cubic TiNi7 [No. 225]
functional: r²SCAN
density of states within about 0.4 eV of the Fermi energy: 0.951 states/eV per atom
spin polarization near the Fermi level: -64.29 %
highest spin moment of any atom: 0.975 μ_B

monoclinic Pd2Au3CuSn6 (110) [No. 12], 8.2 Å thick layer
functional: GGA-PBEsol
density of states within about 0.2 eV of the Fermi energy: 0.474 states/eV per atom

Pd2Au16In9 [Cm], middle pair
functional: r2SCAN+SOC
density of states within about 0.4 eV of the Fermi energy: 0.315 states/eV per atom

tetragonal YNi4Sb2 [No. 136]
functional: TM
density of states within about 0.4 eV of the Fermi energy: 0.801 states/eV per atom

tetragonal MnV2O4 [No. 141], lead atom occupying a vanadium lattice site, substituted fraction x = 1/8
functional: r2SCAN+rVV10
remark: not the ground state; doubtful: the cells may differ in a second way, such as a distortion that only some of them made, so their differences needn't come from the stated change
density of states within about 0.4 eV of the Fermi energy: 0.324 states/eV per atom

trigonal Au2Cu3InSn6 (10-10) [No. 164], 11.2 Å thick layer
functional: HSE12
WF: 4.29 eV

InGaP2 [P1], Ru substituting for Ga (site 1 of 2), 1 in 8
functional: r²SCAN
calculated occupied-unoccupied gap: 0.029 eV

orthorhombic ScPdAg [No. 63], neutral scandium vacancy defect, calculated in a cell of 36 atoms
functional: r²SCAN
density of states within about 0.4 eV of the Fermi energy: 0.458 states/eV per atom

monoclinic Sc3PTe [No. 11], selenium atom occupying a tellurium lattice site, substituted fraction x = 1/6
functional: r²SCAN
density of states within about 0.4 eV of the Fermi energy: 0.738 states/eV per atom

tetragonal Mg4PbP2As2 [No. 123], neutral native lead interstitial, calculated in a cell of 36 atoms
functional: LDA
density of states within about 0.4 eV of the Fermi energy: 0.413 states/eV per atom

orthorhombic IrSbS (100) [No. 29], 12.1 Å thick layer
functional: HSE06
E_vac − E_VBM: 5.29 eV

Cd3ZnS4 [R3m], (11-20) surface, 10.1 Å film
functional: HSE06
surface energy σ: 0.37 J/m2

Cs2CuAgCrTe4 [Cm]
functional: r²SCAN
volume per atom: 31.8 Å³/atom

6H-Ba4Ta2O9 [No. 176], calcium atom occupying a tantalum lattice site, substituted fraction x = 1/4
functional: r²SCAN
net spin magnetic moment per cell: 3 μ_B
highest spin moment of any atom: 0.944 μ_B

tetragonal Zr2FeRuCo8 [No. 115]
functional: GGA-PBEsol
net magnetic moment μ: 1.17 μB per atom

monoclinic VSnS4 [No. 13]
functional: rVV10
density of states within about 0.4 eV of the Fermi energy: 0.421 states/eV per atom
highest spin moment of any atom: 0.918 μ_B